First-principles data

Within r2SCAN+rVV10, Co3PtNi3 (P6_3/m, hexagonal) (remark: doubtful: it includes the strain energy of another functional's geometry) is found to have an E_f of -0.04 eV per atom. Sc2VAlO6 (R3, rhombohedral) was studied in r2SCAN+D3(BJ)-ATM, where its E_f equals -3.40 eV per atom. Within revTPSS, Ca6Sn2O (Fm-3m, cubic) (remark: doubtful: it includes the strain energy of another functional's geometry) is found to have an E_f of -1.15 eV per atom. Ba2Rh (P-3m1, trigonal) was studied in DFT-r2SCAN, where its E_f equals -0.19 eV per atom. Within optB86b-vdW, AgLi2AsTe4 (I-42m, tetragonal) (remark: doubtful: it includes the strain energy of another functional's geometry) is found to have an E_f of -0.26 eV per atom. Within DFT-r2SCAN, CaMg3Mo4O16 (C2, monoclinic) is found to have an E_f of -2.56 eV per atom. Within DFT-r2SCAN, VHf3NbC5 (Imm2, orthorhombic) is found to have an E_f of -0.87 eV per atom. Nb3WS8 (R-3m) was studied in SCAN+rVV10 (remark: doubtful: it includes the strain energy of another functional's geometry), where its E_f equals -1.04 eV per atom. YW4Cu3O12 (Im-3) was studied in DFT-PBEsol, where its E_f equals -1.71 eV per atom. Within SCAN, CdSn5S6 (C2/m, monoclinic) (remark: doubtful: it includes the strain energy of another functional's geometry) is found to have an E_f of -0.42 eV per atom. Within DFT-HSE06, BaIrO5 (P-1, triclinic) (remark: doubtful: it includes the strain energy of another functional's geometry) is found to have an E_f of -0.93 eV per atom. ScSbSe3 (P2_1/m, monoclinic) was studied in r2SCAN+D3(BJ), where its E_f equals -1.12 eV per atom. Within GAM, Zn3Al2Te6 (R3, rhombohedral) (remark: doubtful: it includes the strain energy of another functional's geometry) is found to have an E_f of -0.13 eV per atom. MgScZn3 (Cmcm) was studied in DFT-HSE06 (remark: doubtful: it includes the strain energy of another functional's geometry), where its E_f equals -0.25 eV per atom. Co10NiCu (P3m1, trigonal) was studied in SOGGA (remark: doubtful: it includes the strain energy of another functional's geometry), where its E_f equals 0.02 eV per atom. Sr2AgAl (P2_1/m, monoclinic) was studied in vdW-DF3-opt2 (remark: doubtful: it includes the strain energy of another functional's geometry), where its E_f equals -0.24 eV per atom.